First-principles data

compound  case  method  remark  result
AlH(acac) on Mo(110)  acac: acetylacetonate  rev-vdW-DF2  some starts fell apart, so it may be short-lived  longest Al–O bond in the adsorbed species 1.88 angstrom; longest C–O bond in the adsorbed species 1.41 angstrom; adsorbate Al–H bond length 1.59 angstrom
Al(C2H5)(acac) adsorbed on Al-terminated RuAl(100)  acac: acetylacetonate  rev-vdW-DF2  -  longest Al–O bond in the adsorbed species 1.88 angstrom; longest C–O bond in the adsorbed species 1.49 angstrom